First-principles data

formula	space group	system	theory	result
Cl2NiSe6	No. 2	-	r²SCAN+rVV10	density 4.44 g/cm³; energy above competing phases 108 meV/atom; cohesive energy 2.91 eV/atom
Al6Gd2PtSi4	No. 166	-	r2SCAN	density 5.10 g/cm³; energy above competing phases -18 meV/atom; cohesive energy 4.72 eV/atom; states at Fermi level 0.23 per eV per atom
PSOF7	P1	no spin	r²SCAN+D4	density 2.42 g/cm³
CoGeLi	No. 129	-	PBE	density 5.16 g/cm³; energy above competing phases -36 meV/atom; cohesive energy 3.76 eV/atom; states at Fermi level 0.30 per eV per atom
Cl6Cs2CuHg	No. 136	-	r²SCAN+rVV10	density 4.42 g/cm³; energy above competing phases -14 meV/atom; cohesive energy 2.93 eV/atom
Ba2Sb4Sn	No. 115	-	PBE	density 5.75 g/cm³; energy above competing phases 79 meV/atom; cohesive energy 3.09 eV/atom; states at Fermi level 0.19 per eV per atom
AgCl6Cs2La	No. 225	-	r2SCAN	density 3.64 g/cm³; energy above competing phases 18 meV/atom; cohesive energy 3.77 eV/atom
AlBe2Cl2F5	No. 12	-	r2SCAN	density 2.27 g/cm³; energy above competing phases 24 meV/atom; cohesive energy 4.89 eV/atom